r2SCAN gives neutral antisite Ru on the Ti sublattice (Ru(Ti)) (next to 1 Al, 8 Ru and 5 Ti) in Ti-Ru-Al compound Ti5Ru8Al3 in P2/m (32-atom supercell) an average nearest-neighbor outward relaxation at the defect site of -0.001 Å and a maximum displacement of a host atom from its unrelaxed position of 0.040 Å.
r2SCAN gives the (101) surface of PdAuAl4 in P4/mmm (3.4 Å film) (remark: doubtful) a work function φ of 4.29 eV.
rVV10 gives ZrBrCl in P21/m a volume of 24.4 Å3/atom.
HSE06 gives the (11-20) surface of LaTaSi3 in P63/mmc (12.4 Å film) a work function φ of 4.40 eV.
PET-OMat-S (machine-learned potential) gives neutral antisite Sn on the Pd sublattice (Sn(Pd)) in palladium tin sulfide PdSnS in Pca21 (24-atom cell, μi = μi(pure element)) a formation energy E_f of 1.30 eV.
PBEsol predicts that the (11-20) facet of barium cobalt fluoride BaCoF6 in R-3m (slab thickness = 10.9 Å) (remark: doubtful) has a work function φ of 7.46 eV.
PBEsol predicts that a neutral Be-on-Zn antisite (site 1 of 2) in MgBeZn2Te4 in P3m1 (32-atom cell, from the pure elements) has a formation energy E_f of 0.22 eV.
HSE06 predicts that an Y-for-Ba substitution (Y(Ba)) in barium lanthanum tantalum oxide Ba2LaTaO6 in R-3 (on 1 of 8 sublattice sites) (remark: doubtful: it includes the strain energy of another functional's geometry) has a substitution energy E_sub of 1.40 eV.
TPSS gives the (001) surface of Ruddlesden-Popper Sr2TiO4 in I4/mmm (6.3 Å film) a valence band maximum below the vacuum level of 3.96 eV.
r2SCAN gives Sn substituting for Si in Fe4IrCoSi2 in P-4m2 (1 in 8) a N(E) within ~0.4 eV of EF of 0.446 states/eV per atom, a spin polarization near the Fermi level of -4.62 %, a net spin magnetic moment per cell of 41.88 μ_B and a largest on-site spin moment of 2.904 μ_B.
r2SCAN+SOC gives neutral antisite Nb on the Mo sublattice (Nb(Mo)) in NbMoCN in P-6m2 (32-atom supercell) a N(E) within ~0.4 eV of EF of 0.375 states/eV per atom.
r2SCAN predicts that the (110) surface of Pt5Ni4 in I4/mmm (11.3 Å film) has a N(E) within ~0.2 eV of EF of 1.028 states/eV per atom, a spin polarization near the Fermi level of -61.10 % and a largest on-site spin moment of 1.077 μ_B.